Computed values

Crystal & System & Theory & Remark & Result \\
\hline
uncovered (110) face of tungsten & N atom (in NH2; bonded to 2 H, and to 2 W of the surface) of the adsorbed product of the step NH3 → NH2* + H* (NH3 dissociates at a bond to H), coverage 0.88 per nm² & r2SCAN+rVV10 & the product may have lower forms & shortest N–H bond 1.01 Å; maximum N–H bond length 1.02 Å; d_min(N_ads–W_surf) 2.16 Å; distance from N to the farthest surface W atom bonded to it 2.17 Å; height z (z = 0 at the top heavy atom of the adsorbate-free surface) 1.8 Å \\
β-Si₃N₄ (0001) facet functionalized with NH₂ at 6.0/nm² and NH at 6.0/nm² & N atom (in Cl4H3N2Si2; bonded to 2 H and N; donating an H bond to N) of the adsorbed product of the step N-Si(SiCl3)Cl2* + N2H4 → N-Si(SiCl3)Cl(NHNH2)* + HCl (earlier: Si2Cl6 binds at N-H and loses Cl as HCl; SiCl3 = trichlorosilyl), coverage 0.67 per nm² & r2SCAN+rVV10 & the product may have lower forms & shortest N–H bond 1.01 Å; maximum N–H bond length 1.02 Å; bond length d(N-N) 1.43 Å; H···N distance of the donated hydrogen bond 2.25 Å; height z (z = 0 at the top heavy atom of the adsorbate-free surface) 1.9 Å \\